Compound  System  Method  Remark  Result
MeSH adsorbed on bare Ru(0001)  molecular adsorption, coverage 0.99 nm⁻²  r2SCAN+rVV10  at best metastable, as a reacted form is lower in r2SCAN+rVV10  net Bader charge of the adsorbate 0.01 e; work function change upon adsorption -1.05 eV
CHCHC* on Si-terminated C54-TiSi2(111)  -  rev-vdW-DF2  -  net Bader charge of the adsorbate -2.57 e; adsorption-induced work function change at a coverage of one adsorbate per 1.36 nm² -0.15 eV; largest harmonic frequency of the adsorbed species 3022 1/cm